formula	space group	case	functional	remark	result
monoclinic hafnium dioxide	P2_1/c	F-Si pair (FO–SiHf), charge 0, spin 1/2, on the O site with 3 Hf at a mean 2.08 Å, about C1 symmetry, nucleus: O with 1 Si at 1.68 Å and 2 Hf at 2.10 to 2.18 Å, 1.68 Å from the atom with the most spin	r2SCAN on HSE06 geometries	-	electric quadrupole interaction constant eQV_zz/h of O-17 -2.97 MHz; net unpaired spin inside the atomic Voronoi polyhedron 0.047 electrons
monoclinic ZrO2	P21/c	Cl on O's site next to Mg on Zr's site, charge 0, spin 1/2, on the O site with 3 Zr at a mean 2.09 Å, about C1 symmetry, nucleus: O with 3 Zr at 2.05 to 2.13 Å, 2.69 Å from the atom with the most spin	r2SCAN on HSE06 geometries	this charge is never the stable one	electric quadrupole interaction constant eQV_zz/h of O-17 -0.89 MHz; net unpaired spin inside the atomic Voronoi polyhedron 0.041 electrons
α-aluminium oxide	-	C-Ca pair (CAl–CaAl), charge -1, spin 1/2, about C1 symmetry, nucleus: O with 1 C at 1.35 Å and 2 Al at 1.89 to 2.08 Å, 1.35 Å from the atom with the most spin	r2SCAN on HSE06 geometries	-	electric quadrupole interaction constant eQV_zz/h of O-17 -8.18 MHz; net unpaired spin inside the atomic Voronoi polyhedron 0.063 electrons
bixbyite In2O3	Ia-3	Zn on In's site next to interstitial F, charge -1, spin 1/2, on the In site with 6 O at a mean 2.18 Å, about C1 symmetry, nucleus: O with 3 In at 2.11 to 2.17 Å and 1 Zn at 2.28 Å, 2.63 Å from the atom with the most spin	HSE06	the sign means little, as η is near 1	electric quadrupole interaction constant eQV_zz/h of O-17 1.41 MHz; electric field gradient asymmetry parameter 0.97
magnesia (MgO)	-	Ti-vacancy pair (TiMg–VO), charge 0, spin 1, about C4v symmetry, nucleus: O with 5 Mg at 2.08 to 2.12 Å and 1 Ti at 2.14 Å, 2.14 Å from the atom with the most spin, mean of 4 alike	r2SCAN on HSE06 geometries	-	electric quadrupole interaction constant eQV_zz/h of O-17 0.76 MHz; net unpaired spin inside the atomic Voronoi polyhedron 0.040 electrons
hafnon (hafnium orthosilicate)	-	F-Si pair (FO–SiHf), charge +2, spin 1/2, about C1 symmetry, nucleus: O with 1 Si at 1.57 Å and 1 Hf at 2.06 Å, 2.55 Å from the atom with the most spin	r2SCAN on HSE06 geometries	-	electric quadrupole interaction constant eQV_zz/h of O-17 -2.61 MHz; net unpaired spin inside the atomic Voronoi polyhedron 0.127 electrons
ordered Hf0.5Zr0.5O2	Pc	Si-vacancy pair (SiHf–VO), polar orthorhombic phase, Hf and Zr in alternate (001) planes, charge -1, spin 1/2, on the O site with 2 Hf and 1 Zr at a mean 2.11 Å, about C1 symmetry, nucleus: O with 1 Si at 1.73 Å, 1 Hf at 2.09 Å and 1 Zr at 2.28 Å, 1.73 Å from the atom with the most spin	HSE06	the sign means little, as η is near 1	electric quadrupole interaction constant eQV_zz/h of O-17 -2.90 MHz; electric field gradient asymmetry parameter 0.93
IGZO (InGaZnO4)	P2/m	W-vacancy pair (WIn–VGa), Ga and Zn ordered in rows, charge -1, spin 1/2, on the In site with 6 O at a mean 2.19 Å, about C1 symmetry, nucleus: O with 1 W at 1.98 Å, 1 Zn at 2.08 Å and 2 In at 2.22 to 2.23 Å, 1.98 Å from the atom with the most spin	r2SCAN on HSE06 geometries	sensitive to the k-mesh	electric quadrupole interaction constant eQV_zz/h of O-17 1.30 MHz; net unpaired spin inside the atomic Voronoi polyhedron 0.050 electrons
alpha-quartz silicon dioxide	P3_221	Zr-Zr pair (ZrSi–ZrSi), charge -1, spin 1/2, about C1 symmetry, nucleus: O with 2 Zr at 1.93 to 1.98 Å, 1.98 Å from the atom with the most spin	r2SCAN on HSE06 geometries	a lower, rearranged state exists; the sign means little, as η is near 1	electric quadrupole interaction constant eQV_zz/h of O-17 -1.42 MHz
zinc(II) oxide (ZnO)	-	Ir atom occupying a Zn lattice site (IrZn), charge +2, spin 1/2, about Cs symmetry, nucleus: O with 3 Zn at 2.01 to 2.03 Å and 1 Ir at 2.07 Å, 2.07 Å from the atom with the most spin	r2SCAN on HSE06 geometries	sensitive to the k-mesh	electric quadrupole interaction constant eQV_zz/h of O-17 -4.26 MHz; net unpaired spin inside the atomic Voronoi polyhedron 0.015 electrons
zirconium orthosilicate (ZrSiO4)	I4_1/amd	vacancy-vacancy pair (VO–VO), charge -3, spin 1/2, about C1 symmetry, nucleus: O with 1 Si at 1.71 Å and 2 Zr at 2.12 to 2.20 Å, 3.9 Å from the atom with the most spin	r2SCAN on HSE06 geometries	-	electric quadrupole interaction constant eQV_zz/h of O-17 -2.99 MHz; net unpaired spin inside the atomic Voronoi polyhedron -0.005 electrons
rutile (titania)	-	vanadium atom occupying a Ti lattice site, charge 0, spin 1/2, about C2v symmetry, nucleus: O with 3 Ti at 1.93 to 2.00 Å, 5.45 Å from the atom with the most spin, mean of 4 alike	HSE06	its structure isn't quite that of the measured centre; the sign means little, as η is near 1	electric quadrupole interaction constant eQV_zz/h of O-17 1.65 MHz; electric field gradient asymmetry parameter 0.91
tetragonal germanium oxide	-	Si-vacancy pair (SiGe–VGe), charge -2, spin 1, about C1 symmetry, nucleus: O with 3 Ge at 1.86 to 1.93 Å, 2.56 Å from the atom with the most spin	r2SCAN on HSE06 geometries	-	electric quadrupole interaction constant eQV_zz/h of O-17 7.27 MHz; net unpaired spin inside the atomic Voronoi polyhedron 0.029 electrons
monoclinic gallia	-	Li-N pair (LiGa–NO), charge +2, spin 1/2, on the Ga site with 4 O at a mean 1.84 Å and the O site with 3 Ga at a mean 1.87 Å, about C1 symmetry, nucleus: O with 1 N at 1.34 Å, 1 Li at 1.88 Å and 1 Ga at 2.15 Å, 1.34 Å from the atom with the most spin	r2SCAN on HSE06 geometries	-	electric quadrupole interaction constant eQV_zz/h of O-17 -13.1 MHz; net unpaired spin inside the atomic Voronoi polyhedron 0.188 electrons
rutile stannic oxide	-	Rh atom occupying a Sn lattice site (RhSn), charge 0, spin 1/2, about D2h symmetry, nucleus: O with 1 Rh at 2.01 Å and 2 Sn at 2.06 to 2.07 Å, 2.01 Å from the atom with the most spin, mean of 4 alike	r2SCAN on HSE06 geometries	-	electric quadrupole interaction constant eQV_zz/h of O-17 7.15 MHz; net unpaired spin inside the atomic Voronoi polyhedron 0.030 electrons